DFT results

At the PBEsol level, AlScTa2O8 (aluminum scandium tantalum oxide) in P2 (uniaxial strain ∥ [001]: +3%) shows a hole mass (harmonic mean over directions) of 1.918 m_e, an energy relative to the unstrained cell of 7.529 meV/atom and a uniaxial stress, positive in tension of 7.731 GPa.
According to LDA, SnHf3Se8 (tin hafnium selenide) in P-4 (remark: doubtful: it relaxed to a cell whose proportions differ from the given one's by over 8%) has a hole mass (harmonic mean over directions) of 1.653 m_e.
According to rev-vdW-DF2, PbZnGeSe4 in I-4 has a hole mass (harmonic mean over directions) of 0.845 m_e.
According to GLLB-SC, Rb2S3 in Cmc21 (remark: doubtful) has a hole mass (harmonic mean over directions) of 4.619 m_e.
At the r2SCAN level, Ga5AlSb6 (gallium aluminum antimonide) in P3m1 (pressure: 1.5 GPa) shows a hole mass (harmonic mean over directions) of 0.092 m_e.
According to PBE, ordered Si0.5Ge0.5O2 in P21/c has a hole mass (harmonic mean over directions) of 1.332 m_e.
At the PBE level, ordered W0.5Mo0.5O3 in P21 (biaxial ε∥ = -2%, (001) plane) shows a hole mass (harmonic mean over directions) of 1.669 m_e, an energy relative to the unstrained cell of 1.181 meV/atom and a mean in-plane stress, positive in tension of -0.547 GPa.
According to revPBE, titanium orthosilicate in I-4 (remark: doubtful) has a hole mass (harmonic mean over directions) of 1.709 m_e.
According to PBE, Al2TaNbN4O2 in P1 has a hole mass (harmonic mean over directions) of 2.173 m_e.
According to revPBE, Hf3Si3N8 in C2 (remark: doubtful) has a hole mass (harmonic mean over directions) of 4.008 m_e.
At the PBE level, ordered PbSe0.25Te0.75 in R3m shows a hole mass (harmonic mean over directions) of 0.454 m_e.
At the LDA level, YIn4N5 (yttrium indium nitride) in I4/m (biaxial ε∥ = +0.75%, (001) plane) shows a hole mass (harmonic mean over directions) of 0.544 m_e.
At the PBEsol level, HgCaOSe in P3m1 (remark: doubtful: the gap is so narrow that the bands may be inverted) shows a hole mass (harmonic mean over directions) of 0.145 m_e.
At the r2SCAN level, Sr2PbTi3O9 (strontium lead titanium oxide) in P4/mmm (pressure: 16 GPa) shows a hole mass (harmonic mean over directions) of 0.972 m_e.
According to PBE, rutile-type calcium dibromide in P42/mnm has a hole mass (harmonic mean over directions) of 1.742 m_e.
At the PBE+D3 level, ordered In0.75Al0.25N in Pm (biaxial ε∥ = -1.5%, (100) plane) shows a hole mass (harmonic mean over directions) of 0.210 m_e.
At the SCAN level, Sb2GaP3 in P3m1 (remark: doubtful: the gap is so narrow that the bands may be inverted) shows a hole mass (harmonic mean over directions) of 0.432 m_e.
According to r2SCAN+rVV10, ScGa3O6 (scandium gallium oxide) in P-3m1 (with the lattice vectors of ScIn3O6) (remark: doubtful) has a hole mass (harmonic mean over directions) of 1.849 m_e.
At the PBE+D3(BJ) level, rubidium iodide in Fm-3m (with the lattice vectors of KI) shows a hole mass (harmonic mean over directions) of 0.904 m_e.
At the PBE level, lead zirconium oxide in P4mm (biaxial ε∥ = +3.6%, (100) plane) (remark: doubtful) shows a hole mass (harmonic mean over directions) of 0.599 m_e.
According to PBE, SiO2 in Pna21 (-3% biaxial strain in the (001) plane) has a hole mass (harmonic mean over directions) of 3.308 m_e, an energy relative to the unstrained cell of 4.790 meV/atom and a mean in-plane stress, positive in tension of -1.622 GPa.
At the LDA level, ordered AlAs0.75Sb0.25 in Cm shows a hole mass (harmonic mean over directions) of 0.234 m_e, a shear modulus (Hill average) of 39.54 GPa, a Young's modulus (Hill average) of 99.53 GPa, a Poisson's ratio (Hill average) of 0.259 and a Vickers hardness (empirical estimate) of 5.971 GPa.
At the r2SCAN+rVV10 level, ordered Sn0.75Ge0.25O in Cm shows a hole mass (harmonic mean over directions) of 0.821 m_e.
According to PBE+D3(BJ), ordered W0.75Mo0.25S2 in Imm2 (biaxial ε∥ = -2%, (010) plane) has a hole mass (harmonic mean over directions) of 0.751 m_e, an energy relative to the unstrained cell of 13.35 meV/atom and a mean in-plane stress, positive in tension of -6.378 GPa.